Calculated properties

- BaSrH$_3$NO$_6$ (space group P$\bar{6}$): GGA-PBEsol (remark: doubtful) hole mass (harmonic mean over directions) 1.832 m_e
- CdI2-type MgCl$_2$, two-dimensional (2D) nanosheet, 3 layers: LDA hole mass (harmonic mean over directions) 4.934 m_e
- NaBiTiSnO6 (space group R3): mBJ hole mass (harmonic mean over directions) 1.905 m_e
- ScYO3 (space group Cm): r2SCAN+D3(BJ) (remark: doubtful) hole mass (harmonic mean over directions) 1.383 m_e
- In3GaTe4 (space group I422): r²SCAN hole mass (harmonic mean over directions) 0.354 m_e, highest zone-centre vibration of the computed cell 187.8 cm⁻¹
- Ti$_2$SnSiO$_8$ (space group I$\bar{4}$m2): PBE+U+D3(BJ)-ATM hole mass (harmonic mean over directions) 1.429 m_e
- ordered Sc$_{0.5}$In$_{0.5}$N (space group Pmmn): GGA-PBE (remark: doubtful) hole mass (harmonic mean over directions) 0.590 m_e
- Ta2NbVO10 (space group Pm): GGA-PBEsol hole mass (harmonic mean over directions) 1.823 m_e
- MgZn2HgTe4 (space group I-42m): GGA-PBE hole mass (harmonic mean over directions) 0.201 m_e
- GaB2N2As (space group Cm): GGA-PBE (remark: doubtful: the gap is so narrow that the bands may be inverted) hole mass (harmonic mean over directions) 0.320 m_e
- LiSbO$_2$ (space group P4mm), two-dimensional (2D) nanosheet, 3 layers: LDA hole mass (harmonic mean over directions) 0.729 m_e
- BiSb$_5$Se$_2$Te$_7$ (space group Cm), two-dimensional (2D) nanosheet, 1 layer: r2SCAN+rVV10 hole mass (harmonic mean over directions) 0.404 m_e